First-principles data

Ti2RuPd (P4/mmm) | r²SCAN | E_form: -0.6 eV atom⁻¹
CaAg5Al7 (Imm2, no. 44) | r²SCAN | spectral extent of optical hyperbolicity: 0.00 eV | mean ε2 over 800–2500 nm (interband only, no Drude term): 46